Calculated properties

[HSE06 hybrid DFT] SnGeC2, sheet (remark: doubtful: it includes the strain energy of another functional's geometry): energy of mixing from GeC and SnC as such sheets = 52.71 meV/atom
[SCAN] Sn3GeC4, two-dimensional (2D) nanosheet (remark: doubtful: it includes the strain energy of another functional's geometry): energy of mixing from GeC and SnC as such sheets = 36.04 meV/atom